Calculated properties

MoSeTe (Cm), ultrathin sheet, 1-layer by vdW-DF-C09 (remark: doubtful: it includes the strain energy of another functional's geometry) => formation energy -0.31 eV per atom
Li6TaNb2O6 (P-31m) by SevenNet-0 (machine-learned potential) => formation energy -1.77 eV per atom
Bi2Te3-type In2Te3 (R-3m), sheet, 1 layer by PBE+D3(BJ) => formation energy -0.15 eV per atom
Ru4Cu3Al3 (C2/m) by DFT-LDA (remark: doubtful: it includes the strain energy of another functional's geometry) => formation energy -0.13 eV per atom
ordered MgSe0.5S0.5 (Cm) by PET-MAD-S 1.6 (machine-learned potential) => formation energy -1.57 eV per atom
ordered W0.5Mo0.5Se2 (Pmma), ultrathin sheet, 1-layer by r2SCAN+rVV10 (remark: doubtful: it includes the strain energy of another functional's geometry) => formation energy -0.61 eV per atom
FeRuZnGe (I4/mmm) by DFT (PBEsol) (remark: doubtful: it includes the strain energy of another functional's geometry) => formation energy -0.04 eV per atom
Hg4Zn2Se2STe3 (Pm) by DFT (PBEsol) => formation energy -0.26 eV per atom